According to r2SCAN meta-GGA, hexagonal MnFe₆Ga(101̄0) in P6̄m2 (FeGa-terminated, with 2 Fe beneath) has a work function Φ of 4.67 eV.